Calculated properties

Ti2Pd2GaSb [I-42d, No. 122] / GGA-PBEsol (remark: doubtful) / me*: 0.95 m₀